We ran HSE06 on ordered AlP0.8As0.2 [Cm] and found that its theoretical energy band gap is 2.16 eV.

When In substituting for Sc in ScZr4N4 [I4/m] (1 in 4) is calculated with SevenNet-0 (machine-learned potential), the energy of substitution is 3.15 eV.

We ran HSE06 on the (010) Mg2ZnO3 surface [Ama2] (4.0 Å thick film) and found that its theoretical energy band gap is 3.59 eV.

When La3YTe4O4 [C2] is calculated with SCAN+rVV10 (remark: doubtful: it includes the strain energy of another functional's geometry), the E_form is -2.64 eV/atom.

We ran PBEsol on the (0001) cobalt metal surface [P6/mmm] (10.4 Å thick film) and found that its DOS within ~0.2 eV of EF is 0.857 states/eV per atom, its spin polarisation in the vicinity of the Fermi level is -59.51 % and its largest local spin magnetic moment μ_spin is 1.997 Bohr magnetons.

When the (100) surface of Pt2AgB [P21/m] (11.2 Å film) is calculated with HSE06, the theoretical energy band gap is 0.00 eV.

We ran r2SCAN on the (100) SrAg2SbAs surface [P4/nmm] (6.9 Å thick film) (remark: doubtful) and found that its DOS within ~0.2 eV of EF is 0.501 states/eV per atom.

We ran PET-MAD-S 1.6 (machine-learned potential) on NbMoRuC [P-6m2] and found that its bulk modulus K is 260 GPa.

We ran r2SCAN on C substituting for N (next to 3 Ga and 3 In) in Sc3In2GaN6 [P-3m1] (1 in 18) and found that its total magnetic moment per cell is 1 Bohr magnetons and its largest local spin magnetic moment μ_spin is 0.352 Bohr magnetons.

We ran r2SCAN on ordered SnS0.5SeTe0.5 [Imm2] and found that its lowest optical-branch frequency at the BZ center (negative for an imaginary mode) is 41.38 cm^-1.

We ran HSE06 on Mg2LaAg [F-43m] and found that its DOS within ~0.4 eV of EF is 0.505 states/eV per atom.

We ran HSE06 on the (100) ordered W0.75Mo0.25 surface [P4/nmm] (4.7 Å thick film) and found that its DOS within ~0.2 eV of EF is 0.993 states/eV per atom.